{"compound": "ordered Cd0.75Zn0.25Se0.25Te0.75", "space_group": "R3m", "system": "at 1.5 GPa", "method": "SCAN", "m_h* (harmonic average over directions) [m_e]": 0.213}
{"compound": "MgCoGeO4", "space_group": "Imma", "method": "PBEsol", "remark": "doubtful", "m_h* (harmonic average over directions) [m_e]": 3.586}
{"compound": "wurtzite AlN", "system": "+2% uniaxial strain along [0001], other dimensions held", "method": "PBEsol", "m_h* (harmonic average over directions) [m_e]": 0.722, "E(ε) − E(0) [meV/atom]": 4.517, "σ_uniaxial (tensile > 0) [GPa]": 6.828}
{"compound": "MgCd3Zn2Te6", "space_group": "P3m1", "method": "PBEsol", "m_h* (harmonic average over directions) [m_e]": 0.242}
{"compound": "ordered Sn0.5Si0.5O2", "space_group": "P2_1/c", "method": "r2SCAN", "m_h* (harmonic average over directions) [m_e]": 1.443}
{"compound": "ordered Sn0.2Si0.8C", "space_group": "R3m", "system": "+0.75% shear strain between [1-100] and [0001]", "method": "GFN1-xTB (tight binding)", "m_h* (harmonic average over directions) [m_e]": 1.160, "E(ε) − E(0) [meV/atom]": 0.190, "shear component of the stress tensor [GPa]": 0.696}
{"compound": "In2GaAl3As6", "space_group": "Cm", "method": "PBE+D3", "m_h* (harmonic average over directions) [m_e]": 0.107}
{"compound": "Pb2HfZrO6", "space_group": "P4/mmm", "system": "on the lattice of Pb2HfTiO6", "method": "r2SCAN", "m_h* (harmonic average over directions) [m_e]": 0.447}
{"compound": "ordered WS1.75Te0.25", "space_group": "Cm", "system": "+1.6% uniaxial strain along [100], other dimensions held", "method": "GFN1-xTB (tight binding)", "m_h* (harmonic average over directions) [m_e]": 0.649, "E(ε) − E(0) [meV/atom]": 2.669, "σ_uniaxial (tensile > 0) [GPa]": 2.994}
{"compound": "ordered CuGa0.5Al0.5O2", "space_group": "P-3m1", "method": "r2SCAN", "remark": "doubtful", "m_h* (harmonic average over directions) [m_e]": 4.149}
{"compound": "ScGa2AlO6", "space_group": "Cm", "system": "at 10 GPa", "method": "GLLB-SC", "remark": "doubtful", "m_h* (harmonic average over directions) [m_e]": 1.231}
{"compound": "Sn6C5Ge", "space_group": "P31m", "method": "LDA", "m_h* (harmonic average over directions) [m_e]": 0.165}
{"compound": "NaLiTaVO6", "space_group": "R3", "system": "-1.2% biaxial strain in the (11-20) plane", "method": "LDA", "m_h* (harmonic average over directions) [m_e]": 3.334, "E(ε) − E(0) [meV/atom]": 2.683, "average in-plane stress (σ_xx + σ_yy)/2 (tensile > 0) [GPa]": -3.139}
{"compound": "ordered Sn0.5Ge0.5Se0.5Te0.5", "space_group": "Pmc2_1", "system": "+1% biaxial strain in the (100) plane", "method": "r2SCAN+rVV10", "m_h* (harmonic average over directions) [m_e]": 0.319, "E(ε) − E(0) [meV/atom]": 0.592, "average in-plane stress (σ_xx + σ_yy)/2 (tensile > 0) [GPa]": 0.417}
{"compound": "CdP2", "space_group": "I4_122", "system": "+4.5% shear strain between [110] and [001]", "method": "r2SCAN", "m_h* (harmonic average over directions) [m_e]": 0.543, "E(ε) − E(0) [meV/atom]": 5.943, "shear component of the stress tensor [GPa]": 1.877}
{"compound": "Zr2SiN4", "space_group": "Pm", "method": "PBEsol", "remark": "doubtful", "m_h* (harmonic average over directions) [m_e]": 1.655}